According to DFT-PBEsol, the SrCo2Ga5(100) surface (space group Immm, no. 71) (7.9 Å film) has a work function of 4.01 eV.
At the DFT-r2SCAN level, Cr4AgZnS8 (space group I-4m2) shows a density of states within about 0.4 eV of the Fermi level of 0.311 states/eV per atom, a spin polarisation near the Fermi level of 74.50 % and a largest spin moment on one atom of 2.966 μB.